Computed values

Task: estimate the r2SCAN result for a H_F center in orthorhombic yttrium fluoride (at the 8d position surrounded by 3 Y and 8 F atoms at 2.55 Å on average).
Answer: H local moment for q = -1 (PAW sphere) 0.00 μ_B and H local moment for q = -3 (PAW sphere) 0.00 μ_B